Calculated properties

| Formula | Case | Method | Remark | Result |
|---|---|---|---|---|
| clean 2×1-reconstructed Si(001) surface | band of the rock of BH2 bonded to Si (one mode per cell) at the reacting site after the step BH3(g) → BH2* + H* (at the two atoms of one dimer (bare Si and bare Si)), supercell cross-section 2.4 nm² | rev-vdW-DF2 | not checked against measurements; the product may have lower forms | infrared intensity (per cell, field normal to the surface) 0.0 km/mol |
| OH-terminated α-cristobalite SiO$_{2}$(101) with 4.9 single Si-OH groups per nm² | band of the torsion of OH bonded to Si (2 modes per cell) at the reacting site before the step Hf-O-H* + HfCl4 → Hf-O-HfCl3* + HCl (earlier: HfCl4 binds at O-H and loses Cl as HCl, then H2O replaces the grafted group's Cl with OH, releasing HCl (three times)), supercell cross-section 1.6 nm² | rev-vdW-DF2 | not checked against measurements | infrared intensity (per cell, field normal to the surface) 30 km/mol |
| NH$_{2}$/NH-terminated β-Si$_{3}$N$_{4}$(0001) (6.0 NH$_{2}$ nm⁻², 6.0 NH nm⁻²) | band of the rock of CH3 bonded to Si (mixed with the antisymmetric Si-C stretch of CH3 bonded to Si; skeletal bend at Si bonded to two C and two N; the 2nd highest in wavenumber of 4 such; one mode per cell) at the reacting site after the step N-H* + SiMe3(NMe2) → N-SiMe2(NMe2)* + CH4, supercell cross-section 1.5 nm² | PBEsol | not checked against measurements; the product may have lower forms; rough, from few k-points | infrared intensity (per cell, summed over both in-plane directions) 140 km/mol |
| hydroxylated alpha-Al$_{2}$O$_{3}$ (0001) carrying 15.3 × 10¹⁴ bridging OH/cm² | band of the bend of OH bonded to two Al (the 2nd highest in wavenumber of 3 such; 2 modes per cell) at the reacting site before the step O-H* + SiMe2(NMe2)2 → O-SiMe2(NMe2)* + HNMe2, supercell cross-section 1.4 nm² | PBEsol | not checked against measurements; less sure, as it couples to atoms that were held | infrared intensity (per cell, field normal to the surface) 5.7 km/mol |
| bare GaAs(110) | band of the Hf-Cl stretch of Cl bonded to Hf (the lower in wavenumber of 2 such; 2 modes per cell) at the reacting site after the step HfCl4 → HfCl3* + Cl*, supercell cross-section 1.4 nm² | r2SCAN+rVV10 | not checked against measurements; the product may have lower forms | infrared intensity (per cell, field normal to the surface) 0.5 km/mol |
| H-terminated Ge(100)-(2×1) (one H per dimer atom) | band of the rock of CH3 bonded to C (mixed with the rock of CH3 bonded to N; the highest in wavenumber of 4 such; 3 modes per cell) at the reacting site after the step Ge-H* + Hf(NEtMe)4 → Ge-Hf(NEtMe)3* + HNEtMe, supercell cross-section 1.3 nm² | rev-vdW-DF2 | not checked against measurements; the product may have lower forms | infrared intensity (per cell, field normal to the surface) 2.6 km/mol |
| hydroxylated m-HfO$_{2}$(001) surface at a bridging OH coverage of 7.6 nm⁻² | band of the bend of OH bonded to two Hf (mixed with the skeletal bend at OH bonded to two Hf; antisymmetric Hf-O stretch of OH bonded to two Hf; the 5th highest in wavenumber of 5 such; one mode per cell) at the reacting site after the step O-H* + HfCl4 → O-HfCl3* + HCl, supercell cross-section 1.1 nm² | rev-vdW-DF2 | not checked against measurements; the product may have lower forms; less sure, as it couples to atoms that were held | infrared intensity (per cell, field normal to the surface) 2.3 km/mol |